Simulation summary

Calculations on bismuth incorporated on the lead sublattice (Bi_Pb) in Mg1 Pb1 Sn2 Te4 (#10) (substituted fraction x = 1/4) with MACE-MPA-0 (machine-learned potential) yield a substitution energy of 0.4 eV.
Calculations on cadmium incorporated on the tin sublattice (Cd_Sn) (6-fold site) in Ir2 Pd1 Sn4 (#166) (substituted fraction x = 1/16) with PET-OMat-S (machine-learned potential) yield a substitution energy of 0.7 eV.
With DFT-HSE06, we obtain for Pb substituting for Sb in Zr5TaSb2 (C2/c) (1 in 8) a substitution energy of 1.3 eV.
With r2SCAN+D3(BJ)-ATM, we obtain for antimony incorporated on the osmium sublattice (Sb_Os) in Cs2 K2 O4 Os1 (#12) (substituted fraction x = 1/4) a substitution energy of 0.8 eV.